According to r2SCAN+U, Cs3U2SCl10 (space group I4/mmm) has a volume of 36.9 Å³/atom.
At the DFT-r2SCAN level, Sc4CS2 (space group Cmmm) shows an interband ε_2 at 3 eV of 7.2 and an interband ε_2 at 5 eV of 6.5.
According to r2SCAN+rVV10, Pa3LiRb4Te8 (space group R-3m) has a mean Bader basin volume V_Bader of Rb of 29.8 Å3, a mean Bader basin volume V_Bader of Li of 4.6 Å3, a mean Bader basin volume V_Bader of Pa of 23.9 Å3 and a mean Bader basin volume V_Bader of Te of 50.2 Å3.
According to DFT-r2SCAN, Cs3B6H12Se4Br (space group P63mc) has a Cs 5p orbital occupancy per atom of 6.0, a normalized first moment of the occupied Cs 5p projected density of states about the VBM of -7.14 eV, a B 2p orbital occupancy per atom of 2.6, a H 1s orbital occupancy per atom of 1.0, a normalized first moment of the occupied H 1s projected density of states about the VBM of -3.63 eV and a Se 4p orbital occupancy per atom of 4.1.
According to r2SCAN+rVV10, C14H10CdN12S2 (space group P21/c) has an elastic constant C44 of 7.0 GPa, an elastic constant C55 of 3.3 GPa, an elastic constant C66 of 10.8 GPa, an elastic constant C15 of 8.6 GPa, an elastic constant C25 of 1.1 GPa and an elastic constant C35 of -0.1 GPa.
At the DFT-r2SCAN level, Pd5CaSi (space group P4/mmm) shows a ρλ figure of merit along the worst transport axis of 22.8 ×10⁻¹⁶ Ω m².
According to r2SCAN+rVV10, SnON (space group C2/m) has a principal EFG component V_zz at the N site of -11.3 ×10²¹ V/m², an electric field gradient asymmetry η at the nitrogen nucleus of 0.01, an absolute value of the nuclear quadrupole coupling constant of nitrogen of 5.58 MHz and a max. NQR freq. (N) of 4.20 MHz.
At the DFT-r2SCAN level, the 119Sn Mössbauer spectrum of AgSnNb2S4 (space group P-3m1) shows an isomer shift at Sn nuclei (CaSnO3 or SnO2 standard) of 3.08 mm/s, a quadrupole splitting (QS) at the Sn site of -1.18 mm/s, a principal EFG component V_zz at the Sn site of 14.2 ×10²¹ V/m² and an electric field gradient asymmetry η at the tin nucleus of 0.00.